{"compound": "trigonal KAgPtF₆", "space_group": "#149", "system": "+2% biaxial strain in the (0001) plane", "method": "OFR2", "E_strain [meV/atom]": 2.880, "average in-plane normal stress (+ tensile, − compressive) [GPa]": 1.225}
{"compound": "orthorhombic Li₂ZnGeS₄", "space_group": "#40", "method": "HSE06", "theoretical band gap [eV]": 3.73, "experiment": "Li2ZnGeS4 (α, orthorhombic): band gap 4.07 eV"}